Computed values

crystal	system	theory	remark	result
pristine Mo(110)	band of the W-C stretch of C bonded to O and W (mixed with the skeletal bend at C bonded to O and W; 2 modes per cell) at the reacting site after the step W(CO)6 → W(CO)5* + CO*, 1.1 nm² per periodic cell	r²SCAN+rVV10	not checked against measurements; the product may have lower forms	surface-normal component of the infrared intensity per cell 16 km/mol
pristine Ir(111)	band of the antisymmetric deformation of CH3 bonded to N (the higher in wavenumber of 2 such; 2 modes per cell) at the reacting site before the step NMe2* + H* → HNMe2 (earlier: HNMe2 dissociates at a bond to H), 1.0 nm² per periodic cell	r²SCAN+rVV10	not checked against measurements	surface-normal component of the infrared intensity per cell 3.8 km/mol
H-terminated Si(110)	band of the bend of SiH bonded to Ge and two Si (2 modes per cell) at the reacting site before the step H* + H* → H2(g) (at two bonded surface atoms (Ge-H and Ge-H)), 1.3 nm² per periodic cell	PBEsol	not checked against measurements	surface-normal component of the infrared intensity per cell 0.6 km/mol
β-Si3N4(0001) with 6.0 NH2 and 6.0 NH per nm²	band of the rock of NH2 bonded to two Si (one mode per cell) at the reacting site before the step N-MoF5* + N2H4 → N-MoF4(NHNH2)* + HF (earlier: MoF6 binds at N-H and loses F as HF; one surface proton had also moved), 1.5 nm² cell	rev-vdW-DF2	not checked against measurements	surface-normal component of the infrared intensity per cell 3.7 km/mol
AlN(10-10), with one OH on each top Al and one H on each top N	band of the C-H stretch of CH3 bonded to N (mixed with the antisymmetric C-H stretch of CH3 bonded to N; the 2nd highest in wavenumber of 3 such; one mode per cell) at the reacting site after the step O-H* + Hf(NMe2)4 → O-Hf(NMe2)3* + HNMe2, 0.9 nm² cell	PBEsol	not checked against measurements; the product may have lower forms; rough, from few k-points	infrared band strength per cell, summed over the two in-plane axes 5.3 km/mol
bare MgO(100)	band of the rock of CH3 bonded to Mg and Si (mixed with the rock of CH3 bonded to Si; the higher in wavenumber of 2 such; one mode per cell) at the reacting site after the step SiMe3(NMe2) → SiMe3* + NMe2*, 1.4 nm² cell	HSE06-D3(BJ)	not checked against measurements; the product may have lower forms	surface-normal component of the infrared intensity per cell 0.1 km/mol
hydroxylated α-Al2O3(0001) slab bearing 15.3 bridging OH per square nanometer of surface	band of the twist of CH2 bonded to two C (the lower in wavenumber of 2 such; one mode per cell) at the reacting site after the step Ru(chd)(CO)3 → Ru(chd)(CO)2* + CO (chd = 1,3-cyclohexadiene), 1.4 nm² per periodic cell	PBEsol	not checked against measurements; the product may have lower forms	surface-normal component of the infrared intensity per cell 2.8 km/mol
amorphous InGaZnO4 surface with 6.9 OH groups per nm²	band of the bend of OH bonded to Ga (one mode per cell) at the reacting site after the step O-SiH2(NHtBu)* + H2O → O-SiH2(OH)* + tBuNH2 (earlier: SiH2(NHtBu)2 binds at O-H and loses NHtBu as tBuNH2), 1.2 nm² per periodic cell	PBEsol	not checked against measurements; one small patch, and a learned potential made the glass; the product may have lower forms	surface-normal component of the infrared intensity per cell 8.4 km/mol
hydroxyl-terminated monoclinic HfO2(-111) with 2.3 terminal and 2.3 bridged OH per nm²	band of the O-H stretch of OH bonded to Hf (one mode per cell) at the reacting site before the step O-H* + MoF6 → O-MoF5* + HF, 1.3 nm² per periodic cell	rev-vdW-DF2	not checked against measurements; other bonds also changed, which the equation doesn't show	surface-normal component of the infrared intensity per cell 12 km/mol
ZrO2(001) (monoclinic, hydroxylated, 7.5 bridging OH/nm²)	band of the bend of OH bonded to two Zr (the 2nd highest in wavenumber of 4 such; 3 modes per cell) at the reacting site after the step O-H* + HfCl4 → O-HfCl3* + HCl, 1.1 nm² per periodic cell	PBEsol	not checked against measurements; the product may have lower forms	surface-normal component of the infrared intensity per cell 4.8 km/mol
α-cristobalite SiO2(101) with a single-silanol density of 4.9 nm⁻²	band of the C-O stretch of CO bonded to Ru (the lower in wavenumber of 2 such; one mode per cell) at the reacting site after the step Ru(chd)(CO)3 → Ru(chd)(CO)2* + CO (chd = 1,3-cyclohexadiene), 1.6 nm² per periodic cell	PBEsol	not checked against measurements; the product may have lower forms	surface-normal component of the infrared intensity per cell 3.9 km/mol
ZB ZnS(110) at a coverage of 1 H2S per top-layer Zn (2/3 as H2S*, 1/3 as SH* + H*)	band of the less bonded S-H stretch of hydrogen-bonded SH2 bonded to Zn (one mode per cell) at the reacting site before the step S-H* + HfCl4 → S-HfCl3* + HCl, 1.2 nm² per periodic cell	PBEsol	not checked against measurements	surface-normal component of the infrared intensity per cell 4.8 km/mol
clean Si0.25Ge0.75(001)(2×1)	band of the antisymmetric As-H stretch of AsH2 bonded to Si (one mode per cell) at the reacting site after the step AsH3(g) → AsH2* + H* (at the two atoms of one dimer (bare Si and bare Si)), 2.5 nm² per periodic cell	r²SCAN+rVV10	not checked against measurements; the product may have lower forms	surface-normal component of the infrared intensity per cell 2.6 km/mol
GaAs(110), with one OH on each top Ga and one H on each top As	band of the bend of AsH bonded to three Ga (12 modes per cell), 1.4 nm² cell	rev-vdW-DF2	not checked against measurements	surface-normal component of the infrared intensity per cell 1.8 km/mol
adsorbate-free Ge(001)-(2x1)	band of the umbrella of CH3 bonded to Si (one mode per cell) at the reacting site after the step SiH3CH3(g) → SiH2CH3* + H* (at the two atoms of one dimer (bare Ge and bare Ge)), 2.6 nm² per periodic cell	PBEsol	not checked against measurements; the product may have lower forms; rough, from few k-points	infrared band strength per cell, summed over the two in-plane axes 2.0 km/mol
bare hexagonal La2O3(0001)	band of the rock of CH3 bonded to N (mixed with the N-C stretch of CH3 bonded to N; the highest in wavenumber of 4 such; one mode per cell) at the reacting site after the step SiMe3(NMe2) → SiMe3* + NMe2*, 1.2 nm² per periodic cell	PBEsol	not checked against measurements; the product may have lower forms; rough, from few k-points	infrared band strength per cell, summed over the two in-plane axes 17 km/mol
GaN(10-10) with all Ga on-top sites singly occupied by NH2 and all N on-top sites by H	band of the rock of CH3 bonded to Si (the highest in wavenumber of 3 such; 3 modes per cell) at the reacting site after the step N-H* + SiMe3(NMe2) → N-SiMe3* + HNMe2, 1.0 nm² per periodic cell	PBEsol	not checked against measurements; another conformer than in r2SCAN+rVV10; the product may have lower forms; rough, from few k-points	infrared band strength per cell, summed over the two in-plane axes 260 km/mol
pristine Ta(110)	band of the bend of CH bonded to two C and Ru (the 2nd highest in wavenumber of 6 such; one mode per cell) at the reacting site after the step RuCp2 → Ru(C5H5)* + C5H5*, 1.2 nm² per periodic cell	rev-vdW-DF2	not checked against measurements; the product may have lower forms	surface-normal component of the infrared intensity per cell 0.0 km/mol
bare Ru(0001)	band of the symmetric Ru-O stretch of O bonded to three Ru (the lower in wavenumber of 2 such; one mode per cell) at the reacting site after the step RuO4 → RuO3* + O*, 1.0 nm² cell	PBEsol	not checked against measurements; the product may have lower forms	surface-normal component of the infrared intensity per cell 1.5 km/mol
bare W(110)	band of the skeletal bend at C bonded to two C, N and two W (mixed with the skeletal bend at CH bonded to two C and two W; skeletal bend at CH bonded to two C and W; the highest in wavenumber of 3 such; one mode per cell) at the reacting site after the step aniline → NHPh* + H* (aniline dissociates at a bond to H), 1.1 nm² cell	PBEsol	not checked against measurements; the product may have lower forms	surface-normal component of the infrared intensity per cell 0.2 km/mol
pristine Al(111)	band of the bend of CH bonded to two C (mixed with the C-C stretch of CH bonded to two C; bend of CH bonded to two C and Ru; the 3rd highest in wavenumber of 6 such; one mode per cell) at the reacting site after the step RuCp2 → Ru(C5H5)* + C5H5*, 1.1 nm² per periodic cell	PBEsol	not checked against measurements; the product may have lower forms	surface-normal component of the infrared intensity per cell 0.1 km/mol
clean Si0.5Ge0.5(001)(2×1)	band of the rock of SiH3 bonded to Si (2 modes per cell) at the reacting site after the step Si2H6(g) → Si2H5* + H* (at the two atoms of one dimer (bare Si and bare Si)), 2.5 nm² per periodic cell	r²SCAN+rVV10	not checked against measurements; the product may have lower forms	surface-normal component of the infrared intensity per cell 7.5 km/mol